First-principles data

Crystal & Space group & System & Method & Remark & Result \\
\hline
PdAu3 & P63/mmc & (0001) surface, 9.4 Å film & PBEsol+DMFT & - & largest paramagnetic-state d-shell local moment at long times 0.022 μ_B; largest unscreened (instantaneous) d-shell local moment 0.612 μ_B; quasiparticle mass renormalization 1.015 \\
MnNiZn$_{3}$Cd$_{3}$ intermetallic & Amm2 & - & PBEsol+DMFT & - & largest paramagnetic-state d-shell local moment at long times 3.061 μ_B; largest unscreened (instantaneous) d-shell local moment 3.252 μ_B \\
Na$_{2}$Fe$_{2}$OSe$_{2}$ & I4/mmm & (100) slab, 10.0-Å-thick slab & PBEsol+DMFT & - & largest paramagnetic-state d-shell local moment at long times 3.536 μ_B; largest unscreened (instantaneous) d-shell local moment 3.592 μ_B \\
HfV$_{5}$Nb$_{2}$Co$_{4}$ intermetallic & I4/mmm & - & PBEsol+DMFT & - & largest paramagnetic-state d-shell local moment at long times 1.400 μ_B; largest unscreened (instantaneous) d-shell local moment 2.283 μ_B; quasiparticle mass renormalization 1.887 \\
barium cobalt oxide BaCoO$_{3}$ & Cmcm & - & PBEsol+DMFT & - & largest paramagnetic-state d-shell local moment at long times 1.110 μ_B; largest unscreened (instantaneous) d-shell local moment 1.684 μ_B; quasiparticle mass renormalization 4.019 \\
MoOI$_{4}$ & P1 & - & PBEsol+DMFT & - & largest paramagnetic-state d-shell local moment at long times 0.232 μ_B; largest unscreened (instantaneous) d-shell local moment 1.754 μ_B; quasiparticle mass renormalization 1.094 \\
yttrium manganese arsenide Y$_{6}$MnAs$_{2}$ & P-62m & (10-10) slab, 13.5-Å-thick slab & PBEsol+DMFT & - & largest paramagnetic-state d-shell local moment at long times 1.845 μ_B; largest unscreened (instantaneous) d-shell local moment 2.805 μ_B; quasiparticle mass renormalization 1.393 \\
YCo$_{3}$Ga$_{2}$ intermetallic & P6/mmm & Zr$_\text{Y}$ center (6-fold site), site fraction 1/6 & PBEsol+DMFT & - & largest paramagnetic-state d-shell local moment at long times 0.791 μ_B; largest unscreened (instantaneous) d-shell local moment 1.589 μ_B \\
Li$_{2}$BaMnV$_{2}$O$_{8}$ & P-3 & - & PBEsol+DMFT & - & largest paramagnetic-state d-shell local moment at long times 4.798 μ_B; largest unscreened (instantaneous) d-shell local moment 4.819 μ_B \\
Hf$_{2}$MnFeIr$_{2}$Al$_{2}$ & P-4m2 & In$_\text{Ir}$ center (site 1 of 2), site fraction 1/8 & PBEsol+DMFT & - & largest paramagnetic-state d-shell local moment at long times 1.244 μ_B; largest unscreened (instantaneous) d-shell local moment 2.152 μ_B \\
W$_{3}$VS$_{7}$Te & P1 & Ta$_\text{W}$ center (next to 6 S), site fraction 1/6 & PBEsol+DMFT & - & largest paramagnetic-state d-shell local moment at long times 0.409 μ_B; largest unscreened (instantaneous) d-shell local moment 1.830 μ_B \\
Ti$_{3}$Fe$_{4}$Ga intermetallic & P4/mmm & (110) slab, 4.1-Å-thick slab & PBEsol+DMFT & - & largest paramagnetic-state d-shell local moment at long times 0.908 μ_B; largest unscreened (instantaneous) d-shell local moment 1.966 μ_B; quasiparticle mass renormalization 1.847 \\
rhombohedral La2MnNiO6 & R-3 & - & PBEsol+DMFT & - & largest paramagnetic-state d-shell local moment at long times 2.961 μ_B; largest unscreened (instantaneous) d-shell local moment 3.151 μ_B \\
Ru$_{2}$CoNi$_{2}$Al$_{3}$ intermetallic & R3m & (11-20) slab, 4.1-Å-thick slab & PBEsol+DMFT & - & largest paramagnetic-state d-shell local moment at long times 1.532 μ_B; largest unscreened (instantaneous) d-shell local moment 1.875 μ_B; quasiparticle mass renormalization 2.854 \\
chromium copper nitride Cr$_{2}$CuN & Pmmn & - & PBEsol+DMFT & - & largest paramagnetic-state d-shell local moment at long times 0.649 μ_B; largest unscreened (instantaneous) d-shell local moment 2.157 μ_B; quasiparticle mass renormalization 1.589 \\
RhAsS & Pmn2$_{1}$ & (010) slab, 9.4-Å-thick slab & PBEsol+DMFT & - & largest paramagnetic-state d-shell local moment at long times 0.081 μ_B; largest unscreened (instantaneous) d-shell local moment 1.200 μ_B; quasiparticle mass renormalization 1.078 \\
MnPd$_{2}$Al$_{4}$ intermetallic & C2/m & - & PBEsol+DMFT & - & largest paramagnetic-state d-shell local moment at long times 2.622 μ_B; largest unscreened (instantaneous) d-shell local moment 2.992 μ_B \\
HfFeRhAl & F-43m & - & PBEsol+DMFT & - & largest paramagnetic-state d-shell local moment at long times 0.052 μ_B; largest unscreened (instantaneous) d-shell local moment 1.630 μ_B \\
ordered ZrW$_{0.5}$Mo$_{1.5}$ & R-3m & - & PBEsol+DMFT & - & largest paramagnetic-state d-shell local moment at long times 0.000 μ_B; largest unscreened (instantaneous) d-shell local moment 1.768 μ_B; quasiparticle mass renormalization 1.051 \\
Mn2CoIn & F-43m & neutral In-on-Mn antisite (next to 4 Co and 4 Mn), 32-atom cell & PBEsol+DMFT & - & largest paramagnetic-state d-shell local moment at long times 3.243 μ_B; largest unscreened (instantaneous) d-shell local moment 3.472 μ_B \\
D019 Ti$_{3}$Sn & - & - & PBEsol+DMFT & - & largest paramagnetic-state d-shell local moment at long times 0.261 μ_B; largest unscreened (instantaneous) d-shell local moment 1.694 μ_B \\
FePtCu2 & I-4m2 & (100) surface, 5.5 Å film & PBEsol+DMFT & - & largest paramagnetic-state d-shell local moment at long times 2.884 μ_B; largest unscreened (instantaneous) d-shell local moment 2.974 μ_B \\
potassium chromium sulfide KCr$_{5}$S$_{8}$ & C2/m & - & PBEsol+DMFT & not the ground state & largest paramagnetic-state d-shell local moment at long times 3.066 μ_B; largest unscreened (instantaneous) d-shell local moment 3.285 μ_B \\
HfTiCr6C4N4 & P-1 & - & PBEsol+DMFT & - & largest paramagnetic-state d-shell local moment at long times 0.388 μ_B; largest unscreened (instantaneous) d-shell local moment 1.943 μ_B; quasiparticle mass renormalization 1.449 \\
antiperovskite MgCo3C & Pm-3m & - & PBEsol+DMFT & - & largest paramagnetic-state d-shell local moment at long times 0.378 μ_B; largest unscreened (instantaneous) d-shell local moment 1.436 μ_B \\
Sc$_{2}$MnRh$_{3}$ intermetallic & Cmmm & - & PBEsol+DMFT & - & largest paramagnetic-state d-shell local moment at long times 3.940 μ_B; largest unscreened (instantaneous) d-shell local moment 4.043 μ_B \\
BaMn$_{2}$Sn$_{2}$ intermetallic & I4/mmm & neutral V$_\text{Ba}$ center, 25-atom simulation cell & PBEsol+DMFT & - & largest paramagnetic-state d-shell local moment at long times 3.611 μ_B; largest unscreened (instantaneous) d-shell local moment 3.732 μ_B \\
TaMoRuPt & Pmmm & - & PBEsol+DMFT & - & largest paramagnetic-state d-shell local moment at long times 0.126 μ_B; largest unscreened (instantaneous) d-shell local moment 1.764 μ_B; quasiparticle mass renormalization 1.104 \\
chalcopyrite MgGeAs$_{2}$ & - & Ru$_\text{Mg}$ center, site fraction 1/10 & PBEsol+DMFT & - & largest paramagnetic-state d-shell local moment at long times 0.518 μ_B; largest unscreened (instantaneous) d-shell local moment 1.475 μ_B \\
TiIrZn2 & F-43m & - & PBEsol+DMFT & - & largest paramagnetic-state d-shell local moment at long times 0.185 μ_B; largest unscreened (instantaneous) d-shell local moment 1.643 μ_B \\
indium nickel oxide InNiO$_{3}$ & R3c & Cd$_\text{Ni}$ center, site fraction 1/8 & PBEsol+DMFT & - & largest paramagnetic-state d-shell local moment at long times 1.644 μ_B; largest unscreened (instantaneous) d-shell local moment 1.775 μ_B \\
MnNiZn$_{6}$ intermetallic & P4/mmm & - & PBEsol+DMFT & - & largest paramagnetic-state d-shell local moment at long times 2.715 μ_B; largest unscreened (instantaneous) d-shell local moment 3.003 μ_B \\